compound & system & functional & remark & result \\
\hline
amorphous HfO$_{2}$ film on amorphous In$_{2}$O$_{3}$ & added Al atom (bonded to 4 O at 1.75 to 1.82 Å; 3.3 Å into the amorphous In2O3 from the interface) at Al on In's site with added H (charge +3; 4.1 Å into the amorphous In2O3 from the interface) in a stack & PBEsol ΔSCF on HSE06 geometries & atoms' shifts narrowly missed their lab check; one small model of the interface; includes a wider rearrangement of the stack & Al 2p core-electron binding energy (CEBE) relative to E$_{v}$ of amorphous In$_{2}$O$_{3}$, after one-point calibration to experiment 72.23 eV \\
orthorhombic Hf0.5Zr0.5O2(100) on amorphous SiO2 & added Al atom (bonded to 5 O at 1.77 to 2.02 Å; 1.5 Å into the orthorhombic Hf0.5Zr0.5O2 from the interface) at an O vacancy with 2 Al in place of Hf and Zr beside it (charge +2; 1.2 Å into the orthorhombic Hf0.5Zr0.5O2 from the interface) in a stack & PBEsol ΔSCF on HSE06 geometries & atoms' shifts narrowly missed their lab check; one small model of the interface; the alloy is an ordered stand-in & core-level Al 2p binding energy (from the valence band maximum of orthorhombic Hf0.5Zr0.5O2, calibrated to one measured line) 73.21 eV \\
Mo(110)/a-Al$_{2}$O$_{3}$/Mo(110) stack with 6.2 extra O atoms per nm² & Al atom (bonded to 4 O at 1.76 to 2.04 Å and 1 N at 1.85 Å; bonded to the added N; 2.6 Å into the amorphous Al2O3 from the electrode's outer plane) at N on O's site (1.0 Å outside the electrode's outer plane) in a stack & PBEsol ΔSCF on r2SCAN geometries & atoms' shifts narrowly missed their lab check; one small model of the interface; the stack has a lower, rebuilt form; includes a wider rearrangement of the stack; atoms move off their sites; the oxide's binding energies are probably too high & Al 2p BE (vs. E$_{F}$, calibrated to one measured line) 74.22 eV \\
W(110)/a-Al$_{2}$O$_{3}$/W(110) stack with 6.2 extra O atoms per nm² & Al atom (bonded to 3 O at 1.73 to 1.78 Å and 1 N at 1.84 Å; bonded to the added N; 3.0 Å into the amorphous Al2O3 from the electrode's outer plane) at N on O's site (1.2 Å outside the electrode's outer plane) in a stack & LAK ΔSCF on r2SCAN geometries & atoms' shifts narrowly missed their lab check; one small model of the interface; the stack has a lower, rebuilt form; the oxide's binding energies are probably too high & Al 2p BE (vs. E$_{F}$, calibrated to one measured line) 74.36 eV \\